At the optPBE-vdW level, TlCu3Se2 (C2/m) (remark: doubtful: it includes the strain energy of another functional's geometry) shows an E_form of -0.2 eV/atom.